When diffusion of the Cu self-interstitial along the (101)[010] symmetric tilt grain boundary in θ-CuAl2 is calculated with r2SCAN (remark: not checked against measurements; a lower structure of the clean boundary exists), the segregation energy of the defect from the CuAl2 lattice interior (negative = trapped at the boundary) is -0.85 eV.